Calculated properties

crystal; symmetry; case; method; remark; surface energy [J/m2]
tetragonal dichromium boride(101); -; d_slab = 11.4 Å; HSE06; doubtful: it includes the strain energy of another functional's geometry; 3.73
ZrNiSi(100); Imm2; d_slab = 9.8 Å; MS1; doubtful: it includes the strain energy of another functional's geometry; 2.28